(1 0 0) LaRu2Si2N surface [I4/mmm, no. 139], 8.1 Å thick film by HSE06 → calculated E_gap 0.00 eV
In4N3P [Pm, no. 6], neutral phosphorus interstitial (P_{i}), 32-atom cell, chemical potentials of the pure elements by r2SCAN → E_f 2.20 eV
GeSb4S7 [P-3m1, no. 164], aluminum-on-germanium substitution (Al_{Ge}), 1-in-4 replacement by HSE06 (remark: doubtful: it includes the strain energy of another functional's geometry) → substitution energy E_sub -1.39 eV
WPt6Ni [P4/mmm, no. 123], neutral nickel vacancy (V_{Ni}), 32-atom host supercell by HISS → electronic density of states near the Fermi level (within about 0.4 eV) 0.379 states/eV per atom, spin polarisation in the vicinity of the Fermi level -22.78 %, max. atomic spin moment m_s 0.996 Bohr magnetons
Fe3Co2Pt3Ni4 [Pm], neutral Ni vacancy (next to 2 Co, 4 Fe and 6 Ni), 24-atom cell by LDA → electronic density of states near the Fermi level (within about 0.4 eV) 0.964 states/eV per atom, spin polarisation in the vicinity of the Fermi level -42.70 %, total spin moment per cell 29.9 Bohr magnetons, max. atomic spin moment m_s 2.961 Bohr magnetons
LaYAgZn [P4mm, no. 99], neutral silver interstitial (Ag_{i}), 32-atom host supercell by HSE06 → electronic density of states near the Fermi level (within about 0.4 eV) 0.674 states/eV per atom
LiLaC2O6 [C2/c, no. 15], neutral oxygen interstitial (O_{i}), 40-atom cell, chemical potentials of the pure elements by MACE-MPA-0 (machine-learned potential) → E_f 1.32 eV
Mn2ZnC [R-3m, no. 166], germanium-on-carbon substitution (Ge_{C}), 1-in-7 replacement by PBEsol → electronic density of states near the Fermi level (within about 0.4 eV) 0.649 states/eV per atom, spin polarisation in the vicinity of the Fermi level -4.81 %, max. atomic spin moment m_s 2.048 Bohr magnetons